When a (010) slab of erbium iron silicide (ErFe4Si2) in No. 58 is calculated with r2SCAN, the surface energy γ is 2.09 J/m^2. We ran r2SCAN on Y2CoVN4 in P21/c and found that its formation enthalpy is -1.26 eV per atom. When sodium iron oxide (Na3Fe5O12) in No. 142 is calculated with r²SCAN+U, the modulus of rigidity is 45 GPa and the Young's modulus is 116 GPa. We ran r2SCAN on Ti2Co3CuGa2 in P42/mcm and found that its energy change from FM to the most stable non-FM ordering is 8 meV per magnetic atom. We ran r²SCAN+rVV10 on magnesium zirconium tin oxide (MgZr2SnO6) in No. 2 and found that its ρ_calc is 5.53 g/cm^3, its formation energy ΔEcp relative to the most competing phases is 68 meV/atom and its cohesive energy per atom is 6.55 eV per atom. When Cu5Ti5Ta4VO25 in No. 4 is calculated with r2SCAN, the K0 is 74 GPa. When intermetallic BaNb2Ni in No. 38 is calculated with r2SCAN, the net spin moment is 0.04 Bohr magnetons per atom. When Zn2GaSbN4 in Pm is calculated with r²SCAN+rVV10, the formation enthalpy is -0.07 eV per atom. We ran r²SCAN+rVV10 on MgHg3O4 in P-1 and found that its theoretical band gap is 1.74 eV. When SrSc2SiO6 in No. 2 is calculated with r2SCAN, the formation enthalpy is -3.49 eV per atom. We ran r2SCAN on LiMgGeOsO6 in No. 34 and found that its net spin moment is 0.00 Bohr magnetons per atom. When gold zirconium titanium oxide (Au2ZrTiO5) in No. 8 is calculated with the learned potential PET-MAD, at its own relaxed structure and not DFT's, the volume after relaxation with a machine learning potential is 13.51 Å³/atom, the MLIP formation energy (MLIP-relaxed structures) is -1.936 eV per atom and the formation energy with respect to competing phases, with relaxations and energies from the same ML interatomic potential is 457 meV/atom.